Computed values

| Compound | Space group | Theory | ΔHf [eV per atom] |
|---|---|---|---|
| Mo2Ru2CoIrSi6 | Fmm2 | HSE06 | -0.3 |